First-principles data

Q: What does DFT-PBEsol give for Ni<sub>3</sub>CuPt<sub>2</sub> (C2/m)?
A: The magnetic moment per atom is 0.40 μB/atom.

Q: What does DFT-PBEsol give for Ti<sub>6</sub>PtSn (Pm-3)?
A: The electron-phonon resistivity at 300 K is 71.9 μΩ-cm.

Q: What does PBE0-1/3 give for Mg<sub>2</sub>NiO<sub>3</sub> (Immm) (-1.5% strain along [100], no Poisson relaxation)?
A: The magnetic moment per atom is 0.00 μB/atom.

Q: What does r2SCAN+rVV10 give for Mg<sub>4</sub>IrNiIn<sub>2</sub> (P-6m2)?
A: The density of states within about 0.2 eV of the Fermi energy is 0.529 states/eV per atom.

Q: What does DFT-HSE06 give for ScIrGa<sub>2</sub> (Cmcm) (at a pressure of 3 GPa)?
A: The density of states within about 0.2 eV of the Fermi energy is 0.456 states/eV per atom.

Q: What does PET-OMat-S (machine-learned potential) give for Sr<sub>2</sub>Ru<sub>2</sub>NiIrAs<sub>4</sub> (C222) (remark: without LO-TO splitting)?
A: The highest phonon wavenumber at q = 0 (without LO–TO splitting) is 262 cm-1.

Q: What does DFT-PBEsol give for Sr3PBr3 (Pm-3m) (remark: without LO-TO splitting)?
A: The highest phonon wavenumber at q = 0 (without LO–TO splitting) is 191 cm-1.

Task: estimate the DFT-PBEsol result for Zn<sub>3</sub>MoN<sub>4</sub> (I-42m).
Answer: lowest zone-center optical phonon frequency (negative if imaginary) 141.7 cm-1, direction-averaged optical dielectric constant 8.051 and n<sub>∞</sub> (orientational average) 2.837

Q: What does DFT-HSE06 give for Mg<sub>2</sub>ZnS<sub>2</sub>Se (Cmc2<sub>1</sub>)?
A: The CBM effective mass is 0.22 m₀.

Q: What does DFT-HSE06 give for Sc<sub>5</sub>AlN<sub>6</sub> (Pmmm)?
A: The theoretical direct band gap is 1.193 eV.

Q: What does SevenNet-0 (machine-learned potential) give for ZrTi<sub>5</sub>O<sub>3</sub> (P31m)?
A: The V/N is 12.8 Å3/atom.

Task: estimate the DFT-r2SCAN result for Co<sub>3</sub>Si<sub>2</sub> (R-3m) (at the lattice parameters of Co<sub>3</sub>Ge<sub>2</sub>).
Answer: theoretical band-gap energy 0.00 eV

Task: estimate the PET-MAD-S 1.6 (machine-learned potential) result for Hf<sub>2</sub>Nb<sub>2</sub>CN<sub>3</sub> (Pmmm).
Answer: ΔH<sub>f</sub> -1.43 eV atom⁻¹

Task: estimate the DFT-HSE06 result for LaAuGa<sub>6</sub> (P4/mmm).
Answer: lowest zone-center optical phonon frequency (negative if imaginary) 46.93 cm-1

Task: estimate the DFT-HSE06 result for PbSi2 (P2/m) (on the lattice of SnSi2).
Answer: density of states within about 0.4 eV of the Fermi energy 0.080 states/eV per atom

Q: What does DFT-PBEsol give for Ta<sub>2</sub>V<sub>3</sub>Cr (R-3m) (remark: doubtful: the average over energy may be far from the value at the Fermi level itself, and can even change the other way)?
A: The density of states within about 0.2 eV of the Fermi energy is 0.683 states/eV per atom.